DFT results

GGA-PBEsol predicts that trigonal SiTa2 in P-3m1, no. 164 (-1% (10-10) biaxial strain) has a lowest optical phonon at the zone centre (negative if imaginary) of 118.2 cm⁻¹.